First-principles data

With rev-vdW-DF2, we obtain for Hf₂Sn₃S₄Se₆ in #156 (-0.75% biaxial strain in the (0001) plane) (remark: doubtful: the gap is so narrow that the bands may be inverted) an average electron effective mass of 0.46 m₀.